- Ta3Nb8 (C2/m), (001) surface, 18.6 Å film: HSE12 density of electronic states g(E) within roughly 0.2 eV on either side of the Fermi level 0.908 states/eV per atom
- TiIrCoAl (F-43m): r²SCAN+rVV10 density of electronic states g(E) within roughly 0.4 eV on either side of the Fermi level 0.294 states/eV per atom, degree of spin polarisation around E_F 96.37 %, largest local spin magnetic moment μ_spin 1.287 Bohr magnetons
- NpSn3 (P4/mmm), Ca atom occupying a Np lattice site (CaNp), 1 in 8: PBEsol lattice parameter a 4.601 Å, c-axis length 4.544 Å, average distance from the dopant site to its 12 nearest neighbors 3.256 Å, relative change in volume per atom 0.872 %
- Pt4GaSi (P4/mmm), neutral Si on the Pt site (SiPt), 24-atom cell, from the pure elements: vdW-DF-cx (remark: doubtful: it includes the strain energy of another functional's geometry) E_f 1.89 eV
- LaYAu4, (101)-oriented film, about 10 Å thick, with Ag for the outermost Au: HSE06 density of electronic states g(E) within roughly 0.2 eV on either side of the Fermi level 0.415 states/eV per atom
- Cu2MnSiS4 (I-42m): PBEsol electron effective mass m* 1.65 mₑ
- BaSrNiO4 (Cmcm): r2SCAN (remark: doubtful: it includes the strain energy of another functional's geometry) E_mix (ref. Ba2NiO4 and Sr2NiO4, both I4/mmm) 9.465 meV/atom
- ScOBr, Lu atom occupying a Sc lattice site (LuSc) in a sheet, 1 in 8: r2SCAN substitution energy -0.15 eV
- Ir2PdSn4(10-11) slab (R-3m), 10.8 Å film: r2SCAN density of electronic states g(E) within roughly 0.2 eV on either side of the Fermi level 0.537 states/eV per atom
- KRb2Pb2Cl8 (P-1): PBEsol E_f -1.44 eV atom⁻¹
- ScCr2Te4 (C2/m), (001) surface, 18.4 Å film: LDA (remark: doubtful: it includes the strain energy of another functional's geometry) surface energy γ 1.06 J/m2
- Mg4IrRhGe2(11-20) slab (P-6m2), 10.7 Å film: PBEsol density of electronic states g(E) within roughly 0.2 eV on either side of the Fermi level 0.457 states/eV per atom